Calculated properties

With DFT-r2SCAN, we obtain for Ce3NdY2N6 (space group C2/m) a shortest Ce–N distance of 2.46 Å, a shortest Y–N distance of 2.49 Å and a shortest Nd–N distance of 2.56 Å.